{"compound": "bare Cu2O(111) surface", "system": "surface Cu atom (bonded to 2 O, and to C and Mo of the adsorbate; 0.8 Å below the adsorbate-free surface's top heavy atom) beside intact adsorbed Mo(CO)6, coverage 0.81 per nm²", "method": "HSE06 ΔSCF on r²SCAN+rVV10 geometries", "remark": "its lab check passed, but had no case like this; another termination may be more stable; the surface is metastable, as it has a lower form; partly dissociated, with a bond stretched by over 18%; includes a rearrangement of the slab; a bond of the surface opens; less sure for a transition metal in a compound", "XPS chemical shift of Cu 2p3/2 from the substrate component [eV]": 0.20}